First-principles data

crystal & symmetry & case & functional & remark & result \\
\hline
hexagonal lanthana & P$\bar{3}$m1 & zinc substituting for lanthanum (ZnLa), charge +1, spin 1, about Cs symmetry, nucleus: La with 7 O at 2.34 to 2.80 Å, 2.76 Å from the atom with the most spin, mean of 2 alike & PBEsol on HSE06 geometries & a lower, rearranged state exists & net unpaired spin inside the atomic Voronoi polyhedron -0.005 electrons \\
rock-salt ZrN & Fm-3m & Ag on Zr's site next to a vacancy of Zr, in the lowest form on its migration path & r²SCAN & a rival form or path lies close; not checked against measurements & Ω$_{rel}$ -1.0 Å^3 \\
surface-hydroxylated anatase TiO$_2$(001) (4.7 OH_t/nm²) & - & intact adsorbed SiHCl3, adsorption density 0.78 nm⁻² & r²SCAN on r²SCAN+rVV10 geometries & the real surface's full reconstruction is left out & vacuum level (VL) shift due to the adsorbate, referenced to the adsorbate-free surface 0.08 eV \\
CH2CCN* → CH2CC* + N* step on a θ-CuAl2(101) slab with mixed Al/Cu termination & - & - & harmonic transition-state theory on optB88-vdW//rev-vdW-DF2 & the same calculation in rev-vdW-DF2 missed its lab check on barriers & log10 of the forward rate constant in s⁻¹ at 200 °C 5.8; log10 of the forward rate constant in s⁻¹ at 300 °C 7.0; log10 of the forward rate constant in s⁻¹ at 400 °C 7.8 \\
fluorine adatom on platinum (100) & - & - & transition-state theory on RPBE with r²SCAN+rVV10's prefactor & the same calculation in r2SCAN+rVV10 missed its lab check on barriers; only a scale, as the barrier is under 3 kT & adatom hop rate per path along the easy diffusion direction at 100 °C 5.1e+11 s⁻¹; adatom hop rate per path along the easy diffusion direction at 250 °C 1.2e+12 s⁻¹; adatom hop rate per path along the easy diffusion direction at 400 °C 2e+12 s⁻¹ \\
amorphous Ga-Zn oxide (Ga:Zn = 1:1) & - & O atom (bonded to 2 Ga and 1 Zn; 2.87 Å from the defect) at an O vacancy (charge +2; the missing O was bonded to 2 Ga and 1 Zn; nearest metals Ga at 3.0 Å, Zn at 3.0 Å, Ga at 3.0 Å, Ga at 3.0 Å and Ga at 3.7 Å) & HSE06 on r²SCAN geometries & such values missed their lab check; a learned potential made the glass; includes a lasting rearrangement of the glass & oxygen-17 quadrupolar coupling C_Q 4.08 MHz \\
the gas-phase ion-pair formation e⁻ + Ti(NH2)(NMe2) → Ti(NH2)⁻ + NMe2⁺ (rearranged) + e⁻ & - & - & r²SCAN-D4//ωB97X-D3(BJ) & not checked against measurements; a structure keeps a stray imaginary mode & thermochemical threshold at 0 K 9.00 eV \\
4H-SiC & P63mc & Ga on Si's site next to interstitial F, in its lowest form at each charge & r²SCAN & not checked against measurements & lowest eigenvalue of the elastic dipole tensor in charge state 0 (positive for lattice expansion) 11.4 eV; median of the three elastic dipole tensor eigenvalues for the defect with charge 0 (positive when the crystal tends to expand) 14.1 eV; largest principal value of the elastic dipole tensor in charge state 0 (positive for lattice expansion) 35.1 eV \\